[rev-vdW-DF2] Ta(NH3)I2_ad on N-term. ε-TaN(10-11) (remark: some starts fell apart, so it may be short-lived): minimum adsorbate–surface Ta–N distance = 2.02 angstrom, minimum Ta-Ta bond length between adsorbate and surface = 2.66 angstrom, minimum adsorbate–surface I–Ta distance = 2.96 angstrom, longest Ta–I bond in the adsorbed species = 2.99 angstrom, intra-adsorbate Ta–N bond length = 2.32 angstrom, longest N–H bond in the adsorbed species = 1.03 angstrom